First-principles data

Cl2CoO8 [R-3, No. 148] by r2SCAN+rVV10 -> nearest neighbours (Cl–O) 1.41 Å, nearest neighbours (Co–O) 2.07 Å
BIr4Sc [P6/mmm, No. 191] by r2SCAN meta-GGA -> nearest neighbours (Ir–B) 2.16 Å, nearest neighbours (Ir–Ir) 2.64 Å, nearest neighbours (Sc–B) 3.05 Å, nearest neighbours (Sc–Ir) 3.05 Å
AlB4Yb [Pbam, No. 55] by r2SCAN meta-GGA -> nearest neighbours (B–B) 1.73 Å, nearest neighbours (Al–B) 2.25 Å, nearest neighbours (Yb–B) 2.60 Å
MoOF4 [P21/c] by r2SCAN+rVV10 -> nearest neighbours (Mo–O) 1.65 Å, nearest neighbours (Mo–F) 1.83 Å
CuNdOSe [P4/nmm, No. 129] by r2SCAN meta-GGA -> nearest neighbours (Nd–O) 2.33 Å, nearest neighbours (Cu–Se) 2.51 Å
Rb4Pt2AsP [Amm2] by r2SCAN+rVV10 -> nearest neighbours (Pt–P) 2.29 Å, nearest neighbours (Pt–As) 2.46 Å, nearest neighbours (Rb–P) 3.40 Å, nearest neighbours (Rb–As) 3.45 Å
Ti2PdAl8 [P4/mmm] by r2SCAN meta-GGA -> nearest neighbours (Pd–Al) 2.51 Å, nearest neighbours (Al–Al) 2.77 Å, nearest neighbours (Ti–Al) 2.78 Å
Ni2O3Sb [P-1, No. 2] by r2SCAN+U -> nearest neighbours (Ni–O) 2.00 Å, nearest neighbours (Sb–O) 2.02 Å
Ga5Zn [P4/mmm, No. 123] by r2SCAN meta-GGA -> nearest neighbours (Zn–Ga) 2.81 Å, nearest neighbours (Ga–Ga) 2.89 Å
Gd5Bi3 [P63/mcm] by r2SCAN+rVV10 -> nearest neighbours (Gd–Bi) 3.14 Å, nearest neighbours (Gd–Gd) 3.20 Å
FeLaSi2 [Pnma, No. 62] by r2SCAN meta-GGA -> nearest neighbours (Fe–Si) 2.36 Å, nearest neighbours (La–Si) 3.09 Å
Ba2Mg12Ag5 [R-3m] by r2SCAN meta-GGA -> nearest neighbours (Mg–Ag) 2.83 Å, nearest neighbours (Ag–Ag) 2.87 Å, nearest neighbours (Ba–Mg) 3.66 Å
Pd3Rh3Zr2 [Pmmm, No. 47] by r2SCAN meta-GGA -> nearest neighbours (Zr–Rh) 2.76 Å, nearest neighbours (Rh–Pd) 2.78 Å, nearest neighbours (Pd–Pd) 2.79 Å
C12H15N3S2 [Cc, No. 9] by r2SCAN+rVV10 -> nearest neighbours (C–H) 1.08 Å, nearest neighbours (C–N) 1.31 Å, nearest neighbours (C–C) 1.41 Å, nearest neighbours (C–S) 1.71 Å
Ge3Pt4Sr2Y [P-4m2, No. 115] by r2SCAN meta-GGA -> nearest neighbours (Pt–Ge) 2.47 Å, nearest neighbours (Y–Pt) 2.79 Å, nearest neighbours (Sr–Pt) 3.34 Å
C17H10ClF4N3 [P-1, No. 2] by r2SCAN+rVV10 -> nearest neighbours (C–H) 1.08 Å, nearest neighbours (C–N) 1.31 Å, nearest neighbours (C–F) 1.33 Å, nearest neighbours (C–C) 1.34 Å, nearest neighbours (C–Cl) 1.74 Å